Computed values

* Ga4 Ti5 (P63/mcm), double counting: fixed, bands: pbesol, kelvin: 600: PBEsol+DMFT at 600 K with a fixed double counting, paramagnetic paramagnet's gap by DMFT 0.0 eV, mass enhancement by DMFT 1.26, electronic heat capacity coefficient γ by DMFT, per formula unit 35.0 mJ/(mol K²), paramagnet's largest lasting local moment along one axis by DMFT 0.34 μB, largest instantaneous local moment along one axis by DMFT 1.671 μB
* Hf2 O6 Ti1 (Pbcn): DFT-r2SCAN bulk modulus 170 GPa
* Fe4 Mn1(113) slab (Fmmm): DFT-r2SCAN work function 4.3 eV
* barium metatantalate (Pbam): DFT-HSE06 net moment 0.0 μB per atom
* zirconium digermanide(021) slab (Cmcm): DFT-r2SCAN surface energy 1.1 J/m²
* Pm1 Se3 Tl3 (P21/m): r2SCAN+rVV10 volume 33 Å³ per atom
* Au17 Ca2(10-10) slab (R-3m): DFT-r2SCAN work function 4.7 eV
* Mn3GaN (Pm-3m): DFT-r2SCAN energy of formation -0.4 eV per atom
* CaV3O8 (C2/m): r2SCAN+U (remark: the magnetic order is undecided) largest atomic moment 0.78 μB, magnetisation 0.07 T, lead of parallel spins over the best other order 0.0 meV per magnetic atom
* Co5 V1 (Cmmm): DFT-r2SCAN net moment 1.1 μB per atom
* Li3 P11 (Cm): DFT-HSE06 computed least direct gap 2.19 eV
* Ca2MoO5 (C2): DFT-r2SCAN net moment 0.0 μB per atom